Computed values

crystal  symmetry  system  theory  formation enthalpy [eV]
ordered CdS₀.₅Se₀.₅  P4/mmm  neutral sulfur on the selenium site (S_Se), 32-atom simulation cell, with respect to the elemental phases  PBE+D4  -0.4
BaAg2TiS4  I222  neutral Ti-on-Ag antisite, 32-atom cell, from the pure elements  PET-OMat-S (machine-learned potential)  -0.5